Simulation summary

| Crystal | Space group | Case | Method | Work function [eV] |
|---|---|---|---|---|
| ScV4C4H | I4/m | (001)-oriented surface | r²SCAN | 3.7 |
| F2 N6 Zr7 | P-3m1 | (0001)-oriented surface | r²SCAN | 3.4 |
| N3 Y2 Zr2 | C2/m | (001)-oriented surface | r²SCAN | 3.6 |
| F1 Na4 | R-3m | (10-14)-oriented surface | r²SCAN | 2.6 |
| Co3P | P4/nmm | (100) surface | GGA-PBEsol | 4.8 |
| NiAs-type IrSb | - | (10-10)-oriented surface | r²SCAN | 4.8 |
| Heusler Co2FeSi | - | (110)-oriented surface | r²SCAN | 4.9 |
| Co1 O2 | Pnma | (110)-oriented surface | r²SCAN | 7.2 |
| C4 La1 Sr1 | P2/c | (10-1)-oriented surface | r²SCAN | 2.3 |
| As4 Y2 Zn1 | P-4m2 | (112)-oriented surface | GGA-PBEsol | 4.4 |
| ThCr2Si2-type LaIr2Si2 | - | (103)-oriented surface | r²SCAN | 3.8 |
| Ba2HfTaO6 | Fm-3m | (111) surface | r²SCAN+rVV10 | 3.4 |